{"compound": "gaseous MoEt", "system": "name: ethylmolybdenum", "method": "binary-encounter-Bethe (BEB) theory on G0W0 levels//ωB97X-D3(BJ)", "remark": "not checked against measurements", "peak total electron-impact ionization cross section [Å²]": 14.1, "electron energy at the peak of the ionization cross section [eV]": 63}
{"compound": "[Cd(SO4)2(H2O)4]²⁻ dianion in the aqueous phase", "system": "octahedral, singlet, ligand bound by 2 sulfuryl O; ligand, in any protonation state: sulfate", "method": "B3LYP-D4/C-PCM with no outer waters", "O-H bond length of the most positive H [Å]": 0.970, "zero-point energy [kJ/mol]": 348.4, "coordination number of Cd": 6}
{"compound": "ferroelectric orthorhombic HfO2", "system": "substitutional Sc impurity at the Hf site paired with a substitutional F impurity at the O site, charge -1, spin 1/2, on the O site with 3 Hf at a mean 2.10 Å, about C1 symmetry, nucleus: Hf with 6 O at 2.06 to 2.34 Å and 1 F at 2.32 Å, with the most spin", "method": "r²SCAN on HSE06 geometries", "remark": "hardly checked against measurements for such a metal; this charge is never the stable one; the electron may be partly the host's own; the orbital term is left out, and may be large; the isotropic part lacks core polarization", "isotropic ¹⁷⁷Hf hyperfine coupling a [MHz]": -2.30, "axial ¹⁷⁷Hf hyperfine coupling b (A∥ = a + 2b) [MHz]": 4.69}
{"compound": "shorted capacitor of polar (Pca21) Hf0.5Zr0.5O2 (001) on Ti-ended TiN(111) and under Mo(110)", "system": "8 cation planes thick, ordered alloy, rock-salt TiN and bcc Mo strained to fit the film, abrupt single-domain model, polarization counted from cubic fluorite, polarized away from the top interface", "method": "TASK on r²SCAN+rVV10 geometries", "remark": "not checked against measurements; the film became distorted at an interface", "out-of-plane electric field in the film (negative if it opposes the polarization) [MV/cm]": -7.1}
{"compound": "V_As near the interface of Al2O3 with cation-terminated In0.5Ga0.5As(001)", "system": "4.9 Å into the In0.5Ga0.5As from interface 1, the upper cation-terminated (001) face of In0.5Ga0.5As against Al2O3, at a site bonded to 2 Ga + 2 In", "method": "HISS", "remark": "one site in one model; one charge is only metastable; the defect moves or rebonds away from this site; includes a wider rearrangement of the stack; the same calculation in HSE06 missed its lab check", "transition level above valence band of In0.5Ga0.5As (-2/-3) [eV]": 1.26}
{"compound": "a Si dangling bond (backed by two O and one Si) with added O near the interface of SiO2 on Si(001) (model 2)", "system": "0.9 Å into the amorphous SiO2 from interface 1", "method": "HSE06", "remark": "one site in one model; the defect moves or rebonds away from this site; the site was built around H, so may be tight; a lower structure may be missing; the passivant also bonds to other atoms; not checked against measurements", "passivation reaction energy (negative if exothermic) exchanging atoms with O2 molecules (Fermi level at mid-gap of Si) [eV]": -2.76, "passivation reaction energy (negative if exothermic) from H2O, releasing H2 (Fermi level at mid-gap of Si) [eV]": -0.15}
{"compound": "amorphous In-Zn-O with In:Zn = 2:1", "system": "Zn atom (bonded to 5 O; 3.50 Å from the defect) at an O vacancy with one H 2.8 Å away (charge -1; as H on metal; the missing O was bonded to 3 In; the metals nearest to the vacant site are In at 1.4 Å, Zn at 2.0 Å, Zn at 2.4 Å, In at 2.5 Å and Zn at 3.2 Å)", "method": "HSE06 on r²SCAN geometries", "remark": "such values missed their lab check; a learned potential made the glass; the structure isn't a minimum in HSE06; it may ionize in a larger cell; metals trap two of the electrons, and in HSE06 such forms are almost never as stable as charge +1", "quadrupole coupling C_Q of ⁶⁷Zn [MHz]": -19.4}
{"compound": "(2×1) Si(001) with H termination everywhere else", "system": "gain peak (mostly the antisymmetric deformation of CH3 bonded to Si) in the infrared difference spectrum (after less before, reacting groups only, field normal to the surface, 20 cm-1 line width) of the step SiH3CH3(g) → SiH2CH3* + H* (at the two atoms of one dimer (bare Ge and bare Ge)), 2.4 nm² cell", "method": "r²SCAN+rVV10", "remark": "not checked against measurements; the product may have lower forms", "infrared intensity gained (per cell, as that of one line of the same height) [km/mol]": 5.8}
{"compound": "Si dangling bond (Si_3≡Si•) with added H near the HfSiO4/Si(001) interface", "system": "0.7 Å into the Si from interface 1, the upper (001) face of Si against HfSiO4", "method": "HSE06", "remark": "one site in one model; a lower structure may be missing; this method missed its lab check", "binding energy (positive if bound) relative to interstitial H 7.9 Å into the Si (Fermi level at the VBM of Si) [eV]": 1.91, "binding energy (positive if bound) relative to interstitial H 7.9 Å into the Si (Fermi level at mid-gap of Si) [eV]": 2.59, "binding energy (positive if bound) relative to interstitial H 7.9 Å into the Si (Fermi level at the CBM of Si) [eV]": 2.26}
{"compound": "perovskite cell of 8 BaTiO3 units with 1 of its barium atoms replaced by cadmium", "system": "stress-free, space group Cm, pseudocubic axes a ≤ b ≤ c", "method": "r²SCAN+rVV10", "remark": "not checked against measurements; functionals give different space groups; includes local shifts around the defects", "mean polar displacement of Ti along a [Å]": 0.042, "mean polar displacement of Ti along b [Å]": 0.042, "mean polar displacement of Ti along c [Å]": 0.185}
{"compound": "cubic InAl3As4", "space_group": "P-43m", "system": "substitutional I impurity at the As site, an ordered alloy", "method": "DD-RSH-CAM", "remark": "a further charge may be stable", "highest stable charge [e]": 2, "lowest stable charge [e]": 0.00}
{"compound": "nitrogen-on-oxygen substitutional defect in InGaZnO4 (amorphous, low density, 4.75 g/cm³)", "system": "at an O site originally bonded to Ga at 1.84 Å, In at 2.04 Å, In at 2.11 Å", "method": "HSE06", "remark": "a learned potential made the glass; not checked against measurements, and a related check on crystals missed; a single hole may be bound too weakly; one site in one model", "transition level below conduction band (+1/0) [eV]": 0.48, "transition level above valence band (+1/0) [eV]": 2.04}